DFT results

MnTe2O5 [P42/nbc]
functional: r²SCAN+U
shear modulus: 28 GPa
Young's modulus: 72 GPa

Ca2ZnS3 [Cc, No. 9]
functional: HSE06
theoretical least direct gap: 3.68 eV

Cs3FeO3 [P2_1/c, No. 14]
functional: HSE06
largest atomic moment: 3.70 μB
magnetisation: 0.00 T
lead of parallel spins over the best other order: -40 meV per magnetic atom

Cu2InAlSe2S2(10-1) [P1, No. 1]
functional: r²SCAN+rVV10
surface energy: 0.7 J/m2

Mg4VO5 [I4/m]
functional: r²SCAN+U+rVV10
bulk modulus: 174 GPa

ScS [P63/mmc]
functional: PBEsol
net moment: 0.0 μB/atom

GeSb3Se6(11-20) [R3, No. 146]
functional: r2SCAN
surface energy: 0.2 J/m2

W2Mo(010) [Fmmm, No. 69]
functional: r2SCAN
surface energy: 3.4 J/m2

Ta4NbGe3(101) [I4/mcm, No. 140]
functional: r2SCAN
surface energy: 1.9 J/m2

ThIr3(01-18) [R-3m, No. 166]
functional: r2SCAN
surface energy: 2.1 J/m2

promethium(III) chloride [P6_3/mmc, No. 194]
functional: r²SCAN+rVV10
energy of formation: -2.6 eV/atom

MnNi3Ga [C2/c, No. 15]
functional: r²SCAN, from the Fermi surface
mean plasma frequency: 3.62 eV

Mg2Si2AsP3 [C2]
functional: r2SCAN
density: 2.64 g/cm³
energy above competing phases: 3 meV/atom
cohesive energy: 3.72 eV/atom

K2PdC2(10-10) [P-3m1, No. 164]
functional: r2SCAN
surface energy: 0.3 J/m2

AgSi2P3 [Cc, No. 9]
functional: r²SCAN+rVV10
shear modulus: 48 GPa
Young's modulus: 123 GPa

Co3GaPb2 [P6/mmm], (30-31) surface
functional: r2SCAN
work function: 4.1 eV

sulvanite Cu3NbTe4(110)
functional: r²SCAN+rVV10
surface energy: 0.7 J/m2

MnSn2Te4 [R-3m]
functional: r²SCAN+rVV10
density: 6.38 g/cm³
energy above competing phases: -1 meV/atom
cohesive energy: 3.25 eV/atom
states at Fermi level: 0.31 per eV per atom

Ba2CuScO4 [P4/mmm]
functional: r²SCAN+U+rVV10
net moment: 0.0 μB/atom

gadolinium pyrosilicate [P-1, No. 2]
functional: r2SCAN
remark: without LO-TO splitting
top optical phonon: 1026 cm-1

CaV4O10 [P-1, No. 2]
functional: r²SCAN+U
shear modulus: 43 GPa
Young's modulus: 113 GPa

AgGaGe2Se6 [Cc, No. 9]
functional: r²SCAN+rVV10
net moment: 0.0 μB/atom

Ta4Ru [I4/m, No. 87]
functional: r2SCAN
energy of formation: -0.3 eV/atom

LiZnAsO4 [R3]
functional: r²SCAN+rVV10
energy of formation: -1.8 eV/atom